Calculations on intermetallic Sc3Mn2Co7 (R-3m) with DFT (r2SCAN) yield a partial DOS of Sc 3d states at EF per eV and Sc atom of 0.47, a partial DOS of Mn 3d states at EF per eV and Mn atom of 0.37 and a partial DOS of Co 3d states at EF per eV and Co atom of 0.84.

Calculations on the lanthanum ruthenium antimonide LaRu2Sb2 (I4/mmm) with DFT (r2SCAN) yield a partial DOS of La 5d states at EF per eV and La atom of 0.57, a partial DOS of La 4f states at EF per eV and La atom of 0.11, a partial DOS of Ru 4d states at EF per eV and Ru atom of 0.50, a partial DOS of Sb 5s states at EF per eV and Sb atom of 0.025 and a partial DOS of Sb 5p states at EF per eV and Sb atom of 0.15.